First-principles data

When the (11-20) surface of Ir<sub>3</sub>Mn [P-6m2, no. 187] (6.7 Å thick film) is calculated with DFT-PBEsol (remark: doubtful), the net magnetization is 0.43 μB/atom. We ran HSE12s on the (100) surface of ordered Ga<sub>0.7</sub>Al<sub>0.3</sub> [C2/m, no. 12] (14.8 Å thick film) (remark: doubtful: it includes the strain energy of another functional's geometry) and found that its E<sub>surf</sub> is 0.70 J/m².